{"formula": "Y₄BSeS₂", "sg": "Imma", "case": "ordered Imma structure with 62% unlike-atom pairs", "xc": "DFT-r2SCAN", "E_f [eV/atom]": -1.8}
{"formula": "LaZrPd₂Ge₂", "sg": "P3̄m1", "xc": "DFT-r2SCAN", "E_f [eV/atom]": -1.0}
{"formula": "Ba2CdSe2F2", "sg": "P-4m2", "xc": "PET-MAD-S 1.6 (machine-learned potential)", "E_f [eV/atom]": -2.7}
{"formula": "Ba₂Sr₂PbGeS₈", "sg": "Pm", "xc": "DFT-HSE06", "E_f [eV/atom]": -1.4}
{"formula": "MnCo₂Pt₅", "sg": "Cmmm", "xc": "DFT-PBEsol", "E_f [eV/atom]": -0.1}
{"formula": "Ca₂TaPt₄Si₃", "sg": "P4̄m2", "xc": "PET-OMat-S (machine-learned potential)", "E_f [eV/atom]": -0.8}
{"formula": "BaSrSi₄", "sg": "P6/mmm", "xc": "DFT-r2SCAN", "E_f [eV/atom]": -0.4}
{"formula": "NbSnPtS₆", "sg": "P3m1", "xc": "optPBE-vdW", "remark": "doubtful: it includes the strain energy of another functional's geometry", "E_f [eV/atom]": -0.7}
{"formula": "Sn₂PtSe₅S", "sg": "Cm", "xc": "r²SCAN+rVV10", "remark": "doubtful: it includes the strain energy of another functional's geometry", "E_f [eV/atom]": -0.5}
{"formula": "Nb2WSi3C6", "sg": "P3m1", "xc": "DFT-r2SCAN", "E_f [eV/atom]": 0.0}
{"formula": "Sc₄TeSe₅", "sg": "C2", "xc": "DFT (LDA)", "E_f [eV/atom]": -1.6}
{"formula": "RaP₂O₆", "sg": "P3̄1m", "xc": "DFT-r2SCAN", "E_f [eV/atom]": -2.5}
{"formula": "ZrSn₂S₆", "sg": "P3̄m1", "xc": "r²SCAN+rVV10", "remark": "doubtful: it includes the strain energy of another functional's geometry", "E_f [eV/atom]": -1.0}
{"formula": "Li₃AcSb₂", "sg": "P3̄m1", "xc": "DFT-HSE06", "E_f [eV/atom]": -1.0}
{"formula": "Tl2Ga2S3Se", "sg": "R3m", "xc": "HSE06+D3(BJ)", "E_f [eV/atom]": -0.5}
{"formula": "BeMnTe₂", "sg": "I4̄2d", "xc": "DFT-HSE06", "remark": "not the ground state", "E_f [eV/atom]": -0.6}